Task: estimate the DFT-HSE06 result for an Al₄As₃GaSb₂(100) slab in I4̄m2, tetragonal (4.2 Å thick layer).
Answer: theoretical band gap 1.98 eV

Q: What does SCAN give for CSSeY₄ in Imma, orthorhombic?
A: The theoretical band gap is 0.00 eV.

Task: estimate the WC result for Ti3Pt2NiAl3 in P-62m.
Answer: theoretical band gap 0.00 eV

Task: estimate the HSE03 result for the (110) surface of HfRhPdSn in F-43m (4.6 Å film).
Answer: theoretical band gap 0.00 eV

Task: estimate the HSEsol result for a thin (101̄0)-oriented layer of BiMg₅ (approximately 8 Å in thickness, {11-20}-oriented in the parent hexagonal frame, indium in place of the outermost magnesium).
Answer: theoretical band gap 0.00 eV

Task: estimate the DFT-r2SCAN result for AuLaSi in P6̄m2, hexagonal.
Answer: theoretical band gap 0.00 eV

Task: estimate the DFT-HSE06 result for the (11-20) surface of PdGaO2 in R-3m (5.9 Å film).
Answer: theoretical band gap 0.66 eV

Q: What does HISS+SOC give for a Ga₂HgPo₄(101) slab in I4̄2m, tetragonal (16.5 Å thick layer)?
A: The theoretical band gap is 0.41 eV.

Q: What does DFT-HSE06 give for O₄SbV in Cmc2₁, orthorhombic?
A: The theoretical band gap is 2.62 eV.

Q: What does DFT (LDA) give for a thin (110)-oriented layer of BiCaCu (slab thickness of about 9 Å) (remark: doubtful: so small a gap may close between the k-points)?
A: The theoretical band gap is 0.06 eV.

Q: What does HSE12 give for In2Al2PAs3 in Cmm2?
A: The theoretical band gap is 2.01 eV.

Task: estimate the DFT-HSE06 result for an AlRu₃Sc₂(100) slab in Cmmm, orthorhombic (10.8 Å thick layer).
Answer: theoretical band gap 0.00 eV

Task: estimate the HSE06+D3(BJ) result for a sheet of CuS2C2O6F6 in P-1 (2 layers).
Answer: theoretical band gap 3.90 eV

Task: estimate the DFT-HSE06 result for BaMgAuAg in R3m.
Answer: theoretical band gap 0.00 eV

Q: What does HSEsol give for the (010) surface of Fe2Hf3Si4 in C2/m (3.9 Å film)?
A: The theoretical band gap is 0.00 eV.

Q: What does HISS give for a Ca₄Se₅Y(001) slab in I4/mmm, tetragonal (14.6 Å thick layer)?
A: The theoretical band gap is 0.00 eV.

Q: What does HISS give for an I₂Sr(010) slab in Pbca, orthorhombic (15.2 Å thick layer)?
A: The theoretical band gap is 4.97 eV.

Task: estimate the DFT-HSE06 result for a CaGa₂Ru(112̄0) slab in R3̄m, rhombohedral (6.3 Å thick layer).
Answer: theoretical band gap 0.00 eV

Task: estimate the DFT-HSE06 result for a CuPt₂Sc₄Zn(112̄0) slab in R3̄m, rhombohedral (4.6 Å thick layer).
Answer: theoretical band gap 0.00 eV

Q: What does vdW-DF3-opt1 give for Ni3Ti-type Pt₃Ti?
A: The theoretical band gap is 0.00 eV.

Q: What does DFT-HSE06 give for an O₄RuTa(100) slab in I4₁md, tetragonal (10.2 Å thick layer) (remark: doubtful)?
A: The theoretical band gap is 0.64 eV.

Q: What does DFT-HSE06 give for Cl₂FRb in P4/mmm, tetragonal?
A: The theoretical band gap is 4.29 eV.

Q: What does DFT-PBEsol give for SrGaP2O8 in C2/m?
A: The theoretical band gap is 0.00 eV.

Task: estimate the DFT-HSE06 result for GeSe₂ in P3₁21, trigonal.
Answer: theoretical band gap 2.16 eV
Experiment gives GeSe2 (amorphous) an optical gap of 2.18 eV (298 K, Tauc gap).

Task: estimate the HSEsol result for a (311) film of Li2O (about 14 Å thick, with Ag for the outermost Li).
Answer: theoretical band gap 2.07 eV

Task: estimate the DFT-r2SCAN result for Sr2AsI in R-3m.
Answer: theoretical band gap 1.84 eV

Task: estimate the WC result for an Al₆Ti(100) slab in C2/m, monoclinic (4.7 Å thick layer).
Answer: theoretical band gap 0.00 eV

Task: estimate the DFT-HSE06 result for the (110) surface of Mg4AgGa5 in P4/mmm (4.2 Å film).
Answer: theoretical band gap 0.00 eV

Task: estimate the DFT (LDA) result for a Ca₂Hf₃O₈(110) slab in C2/m, monoclinic (10.9 Å thick layer).
Answer: theoretical band gap 3.75 eV

Q: What does DFT-HSE06 give for a thin (110)-oriented layer of GaNiTa (thickness ~12 Å, In replacing the outermost Ga atoms)?
A: The theoretical band gap is 0.00 eV.

Task: estimate the HISS result for Ga₂MoNb₂ in P4/mbm, tetragonal.
Answer: theoretical band gap 0.00 eV

Task: estimate the HSE06+D3(BJ) result for ordered GaTe₀.₆₂₅Se₀.₃₇₅ in Pm, monoclinic.
Answer: theoretical band gap 1.19 eV